Simulation summary

When a (110)-oriented surface of AlFeMn₂ in Imm2 is calculated with r2SCAN meta-GGA, the surface formation energy is 2.16 J/m^2.
We ran r2SCAN meta-GGA on a (112̄2)-oriented surface of Mo₃ZrO₈ in P3m1 (remark: perhaps lowered by a distortion) and found that its surface formation energy is 1.59 J/m^2.
We ran r2SCAN meta-GGA on a (0001)-oriented surface of takedaite (Ca₃B₂O₆) and found that its surface formation energy is 0.68 J/m^2.
When a (211)-oriented surface of Co₄ZrMg in F4̄3m is calculated with r2SCAN meta-GGA, the surface formation energy is 2.20 J/m^2.
We ran r2SCAN meta-GGA on the (100) surface of TaPd2 in Cmcm and found that its surface formation energy is 2.21 J/m^2.
When a (100)-oriented surface of Ga₈Pd₃Y₃ in Immm is calculated with r2SCAN meta-GGA, the surface formation energy is 1.36 J/m^2.
We ran r2SCAN meta-GGA on a (001)-oriented surface of Hf₃ScN in Pmn2₁ and found that its surface formation energy is 2.06 J/m^2.
When a (101̄0)-oriented surface of 2H delafossite InCuO₂ is calculated with r2SCAN meta-GGA, the surface formation energy is 0.85 J/m^2.
When a (001)-oriented surface of Au₂Mo₃Si₆ in I4/mmm is calculated with r2SCAN meta-GGA, the surface formation energy is 1.17 J/m^2.
We ran DFT (PBEsol) on the (310) surface of HfRe in Pm-3m and found that its surface formation energy is 3.04 J/m^2.
We ran r2SCAN meta-GGA on a (101̄0)-oriented surface of Rh₂ZrMg in P6₃/mmc and found that its surface formation energy is 1.65 J/m^2.
When a (201)-oriented surface of Cd₇Sb₂Te₄ in P4₂/nmc is calculated with r²SCAN+rVV10, the surface formation energy is 0.44 J/m^2.